Calculated properties

Crystal, Space group, Case, Functional, Remark, Defect formation energy [eV]
V2MoMn intermetallic, "P4/mmm, tetragonal", "neutral Mo-on-Mn antisite (Mo(Mn)), 32-atom cell, from the pure elements", PET-OMat-S (machine-learned potential), -, 0.33
V2Nb4CN5, "P3m1, trigonal", "neutral O interstitial defect (O(i)), 48-atom cell, from the pure elements", r2SCAN, -, 3.63
vacancy-ordered double perovskite rubidium hexaiodotellurate(IV), "P4/mnc, tetragonal", "neutral I-on-Te antisite (ITe), 36-atom cell, from the pure elements", HSE06, doubtful: it includes the strain energy of another functional's geometry, 2.30
RuPt4Pd intermetallic, "P4/mmm, tetragonal", "neutral Pt-on-Ru antisite (PtRu), 54-atom cell, from the pure elements", PET-OMAD-S (machine-learned potential), -, 0.04
TiSi2NbC4, P3m1, "neutral Nb-on-Ti antisite, 32-atom cell, from the pure elements", MS0, doubtful: it includes the strain energy of another functional's geometry, 1.01
FeCuCl3Br, "P1, triclinic", "neutral Cl vacancy (VCl) (site 3 of 3), 24-atom cell, from the pure elements", MACE-MPA-0 (machine-learned potential), -, 1.81
Cd8S7Se, "Pmm2, orthorhombic", "neutral Cd vacancy (VCd) (site 5 of 6), 32-atom cell, from the pure elements", vdW-DF3-opt2, doubtful: it includes the strain energy of another functional's geometry, 3.49
titanium hafnium niobium carbide TiHf4NbC6, "P3m1, trigonal", "neutral C vacancy (VC) (site 4 of 6), 48-atom cell, from the pure elements", r2SCAN+SOC, doubtful: it includes the strain energy of another functional's geometry, 1.35
CaZrCu2 intermetallic, "P4/mmm, tetragonal", "neutral Ca-on-Zr antisite (CaZr), 32-atom cell, from the pure elements", vdW-DF2, doubtful: it includes the strain energy of another functional's geometry, -0.13
Sn2Hf2S5Se3, "Pm, monoclinic", "neutral Se vacancy (VSe) (site 1 of 3), 24-atom cell, from the pure elements", HSE06+D3(BJ), doubtful: it includes the strain energy of another functional's geometry, 1.91
yttrium palladium phosphide YPd4P2, "P4_2/mnm, tetragonal", "neutral P vacancy (VP), 28-atom cell, from the pure elements", PET-OMat-S (machine-learned potential), -, 1.92
Au4In intermetallic, "C2/m, monoclinic", "neutral Kr interstitial defect (Kr(i)), 30-atom cell, In-rich", r2SCAN+SOC, doubtful: it includes the strain energy of another functional's geometry, 5.57
zirconium platinum antimonide Zr3Pt4Sb4, "I-42m, tetragonal", "neutral Zr-on-Sb antisite (ZrSb) (4-fold site), 33-atom cell, from the pure elements", PBEsol, -, 1.85
strontium lead telluride SrPb2Te3, "P-3m1, trigonal", "neutral Te vacancy (VTe) (next to 6 Pb), 24-atom cell, from the pure elements", r2SCAN+rVV10, -, 2.72
HfIrCoAl intermetallic, "F-43m, cubic", "neutral Co-on-Hf antisite (CoHf), 32-atom cell, from the pure elements", r2SCAN, -, 2.35
magnesium iridium platinum silicide Mg4IrPtSi2, "P-6m2, hexagonal", "neutral Pt vacancy (VPt), 32-atom cell, from the pure elements", PET-OMat-S (machine-learned potential), -, 4.30
MgCd2Te3, P3m1, "neutral Cd vacancy (site 4 of 4), 36-atom cell, from the pure elements", PBEsol, -, 2.64
Sr2PdCu3Sn4 intermetallic, "P-4m2, tetragonal", "neutral Pd-on-Sn antisite (PdSn) (site 2 of 3), 30-atom cell, from the pure elements", r2SCAN, -, -0.03
Nb2Ta6CN3, "P2/m, monoclinic", "neutral Ta vacancy (VTa) (site 3 of 3), 24-atom cell, from the pure elements", PBEsol, -, 3.01
Al2CaS2Se2, "Cccm, orthorhombic", "neutral S vacancy (VS), 56-atom cell, from the pure elements", PBEsol, -, 3.38
Hf4GePN2, "P-6m2, hexagonal", "neutral P vacancy (VP), 32-atom cell, from the pure elements", rMS-RPBEl, doubtful: it includes the strain energy of another functional's geometry, 3.13
palladium tin germanide Pd5SnGe, "P4/mmm, tetragonal", "neutral Pd vacancy (VPd) (11-fold site), 28-atom cell, from the pure elements", PBEsol, -, 1.51
VMnCo4Ga2 intermetallic, "R-3m, rhombohedral", "neutral Ga vacancy (Vac(Ga)), 32-atom cell, from the pure elements", PBEsol, -, 3.19
Se (elemental selenium), "P2_12_12_1, orthorhombic", "neutral Se interstitial (Se(i)), 32-atom cell, from the pure elements", r2SCAN+D3(BJ), -, 0.21
strontium calcium niobium oxide Sr2CaNbO6, "P2_1/c, monoclinic", "neutral Nb vacancy (VNb), 40-atom cell, from the pure elements", r2SCAN+rVV10, -, 11.77
barium zirconium titanium oxide Ba2ZrTiO6, "Fm-3m, cubic", "neutral Cu interstitial defect (Cu(i)), 30-atom cell, from the pure elements", HSE06, "doubtful: a missing or small moment may come from starting with too little spin, or none", 5.02
manganese silver tin selenide Mn2AgSnSe4, "I-42m, tetragonal", "neutral Sn vacancy (VSn), 32-atom cell, from the pure elements", PBEsol, doubtful: a reported test of magnetic order or of stability may not show what is said of it, 0.55
TaMo3Ge7Si, Pm, "neutral Mo-on-Ge antisite (next to 4 Ge, 3 Mo and 1 Ta), 24-atom cell, from the pure elements", r2SCAN+SOC, doubtful: it includes the strain energy of another functional's geometry, 2.07
La3SnO2, I4/mmm, "neutral C interstitial, 30-atom cell, from the pure elements", optPBE-vdW, doubtful: it includes the strain energy of another functional's geometry, 1.29
Mg4RhGa intermetallic, "I4/mcm, tetragonal", "neutral Mg vacancy (VMg), 24-atom cell, from the pure elements", PET-OMAD-S (machine-learned potential), -, 1.11
Sc5SiS5, "C2/m, monoclinic", "neutral S-on-Si antisite (SSi), 44-atom cell, from the pure elements", r2SCAN, -, -2.88
Pt4Y2Ge3Si, "P-4m2, tetragonal", "neutral Ge interstitial (Ge(i)), 30-atom cell, from the pure elements", MACE-MPA-0 (machine-learned potential), -, 2.37